First-principles data

Calculations on Sr on Al's site in wurtzite AlN (space group P63mc) (charge +1, spin 1, about Cs symmetry, nucleus: N with 4 Al at 1.86 to 1.91 Å, 2.77 Å from the atom with the most spin, mean of 2 alike) with HSE06 hybrid DFT yield a ¹⁴N isotropic hyperfine coupling constant of 2.19 MHz, a ¹⁴N dipolar HFCC A_dip (A∥ = A_iso + 2A_dip) of 1.66 MHz, a ¹⁴N quadrupole coupling constant e²qQ/h of -0.08 MHz, a spin density integrated over the atom's Voronoi cell of 0.057 electrons, a spin-up minus spin-down s occupation in the atom's PAW sphere of 0.003 electrons and a spin-up minus spin-down p occupation in the atom's PAW sphere of 0.043 electrons.
With r2SCAN on HSE06 geometries, we obtain for substitutional Al on the Ga site neighboring substitutional Li on the Ga site (AlGa–LiGa) in wurtzite gallium nitride (space group P63mc) (charge -1, spin 1/2, about C1 symmetry, nucleus: N with 4 Ga at 1.95 to 1.96 Å, 2.99 Å from the atom with the most spin, the lower in isotropic coupling's size of 2 such) (remark: in a test radical the isotropic part was over 25% off the all-electron value) a ¹⁴N isotropic hyperfine coupling constant of 4.57 MHz and a ¹⁴N dipolar HFCC A_dip (A∥ = A_iso + 2A_dip) of 2.72 MHz.